{"formula": "orthorhombic TiNiRuIr", "sg": "Pmmm", "xc": "DFT-r2SCAN", "closest Ni–Ir contact distance [Å]": 2.63, "closest Ti–Ru contact distance [Å]": 2.63}
{"formula": "hexagonal KCe₂N₃", "sg": "P6₃/mmc", "xc": "DFT-r2SCAN", "closest Ce–N contact distance [Å]": 2.30, "closest K–N contact distance [Å]": 3.01}
{"formula": "orthorhombic FeIrSi", "sg": "Pnma", "xc": "DFT-r2SCAN", "closest Ir–Si contact distance [Å]": 2.44, "closest Fe–Si contact distance [Å]": 2.49}
{"formula": "tetragonal Y₂Ni₃ZnGe₄", "sg": "P4̄m2", "xc": "DFT-r2SCAN", "closest Ni–Ge contact distance [Å]": 2.32, "closest Zn–Ge contact distance [Å]": 2.47, "closest Y–Ge contact distance [Å]": 3.07}
{"formula": "triclinic Gd₂MoO₃(SeO₃)₃", "sg": "P1̄", "xc": "DFT-r2SCAN", "closest Se–O contact distance [Å]": 1.67, "closest Mo–O contact distance [Å]": 1.74, "closest Gd–O contact distance [Å]": 2.33}
{"formula": "orthorhombic AuAs₃", "sg": "Pmm2", "xc": "DFT-r2SCAN", "nearest-neighbour spacing d(As–As) [Å]": 2.46, "closest Au–As contact distance [Å]": 2.68}
{"formula": "orthorhombic CeMnH₅", "sg": "Cmcm", "xc": "DFT-r2SCAN", "closest Mn–H contact distance [Å]": 1.62, "closest Ce–H contact distance [Å]": 2.34}
{"formula": "triclinic Li₂MnV(P₂O₇)₂", "sg": "P1", "xc": "r2SCAN+U", "closest P–O contact distance [Å]": 1.51, "closest Mn–O contact distance [Å]": 1.90, "closest Li–O contact distance [Å]": 1.95, "closest V–O contact distance [Å]": 1.95}
{"formula": "monoclinic Au₂HfTe₃", "sg": "P2₁/m", "xc": "r2SCAN+rVV10", "closest Au–Te contact distance [Å]": 2.72, "closest Hf–Te contact distance [Å]": 2.77}
{"formula": "monoclinic Ca₂PdCl₈", "sg": "C2/m", "xc": "r2SCAN+rVV10", "closest Pd–Cl contact distance [Å]": 2.32, "closest Ca–Cl contact distance [Å]": 2.60}
{"formula": "tetragonal Mg₃Ni₂Pd", "sg": "P4/mmm", "xc": "DFT-r2SCAN", "closest Mg–Ni contact distance [Å]": 2.62, "closest Mg–Pd contact distance [Å]": 2.71}
{"formula": "Pb2NbO2(SeO3)2Br", "sg": "P21", "xc": "DFT-r2SCAN", "closest Se–O contact distance [Å]": 1.67, "closest Nb–O contact distance [Å]": 1.77, "closest Pb–O contact distance [Å]": 2.47, "closest Pb–Br contact distance [Å]": 3.04}
{"formula": "trigonal CeMnI₆", "sg": "P3̄1m", "xc": "r2SCAN+U+rVV10", "closest Mn–I contact distance [Å]": 2.92, "closest Ce–I contact distance [Å]": 3.02}
{"formula": "orthorhombic Na₂ZnPo₂", "sg": "Ibam", "xc": "r2SCAN+rVV10", "closest Zn–Po contact distance [Å]": 2.77, "closest Na–Po contact distance [Å]": 3.22}
{"formula": "orthorhombic Ba₅Sn₂P₆", "sg": "Pbam", "xc": "r2SCAN+rVV10", "closest Sn–P contact distance [Å]": 2.51, "closest Ba–P contact distance [Å]": 3.16}
{"formula": "SrAuIn4", "sg": "Pmma", "xc": "DFT-r2SCAN", "closest Au–In contact distance [Å]": 2.85, "nearest-neighbour spacing d(In–In) [Å]": 3.12, "closest Sr–Au contact distance [Å]": 3.15}
{"formula": "orthorhombic MgZnS₂", "sg": "Pmn2₁", "xc": "DFT-r2SCAN", "closest Zn–S contact distance [Å]": 2.34, "closest Mg–S contact distance [Å]": 2.43}
{"formula": "cubic TiCoPtGa", "sg": "F4̄3m", "xc": "DFT-r2SCAN", "closest Co–Ga contact distance [Å]": 2.63, "closest Ti–Co contact distance [Å]": 2.63, "closest Ti–Pt contact distance [Å]": 2.63}
{"formula": "orthorhombic K₂LaCdF₈", "sg": "Pmmm", "xc": "DFT-r2SCAN", "nearest-neighbour spacing d(F–F) [Å]": 1.98, "closest Cd–F contact distance [Å]": 2.27, "closest La–F contact distance [Å]": 2.43, "closest K–F contact distance [Å]": 2.59}
{"formula": "triclinic CuNbO₃", "sg": "P1̄", "xc": "DFT-r2SCAN", "closest Cu–O contact distance [Å]": 1.88, "closest Nb–O contact distance [Å]": 1.91}
{"formula": "monoclinic Sn₄SbTe₂Se", "sg": "P2/m", "xc": "r2SCAN+rVV10", "closest Sn–Se contact distance [Å]": 3.02, "closest Sn–Sb contact distance [Å]": 3.03, "closest Sn–Te contact distance [Å]": 3.13}
{"formula": "monoclinic Ca₂MgPuO₆", "sg": "P2₁/c", "xc": "r2SCAN+U", "closest Pu–O contact distance [Å]": 2.05, "closest Mg–O contact distance [Å]": 2.10, "closest Ca–O contact distance [Å]": 2.33}
{"formula": "monoclinic NiH₂P₂O₆·6H₂O", "sg": "P2₁/c", "xc": "r2SCAN+U+rVV10", "closest H–O contact distance [Å]": 0.97, "closest P–O contact distance [Å]": 1.51, "closest Ni–O contact distance [Å]": 2.03}
{"formula": "monoclinic SrYCuS₃", "sg": "P2₁/m", "xc": "DFT-r2SCAN", "closest Cu–S contact distance [Å]": 2.33, "closest Y–S contact distance [Å]": 2.70, "closest Sr–S contact distance [Å]": 3.03}